First-principles data

[GFN1-xTB (tight binding)] beta-Si3N4, started as P63: energy relative to the I-43d structure = -105.7 meV/atom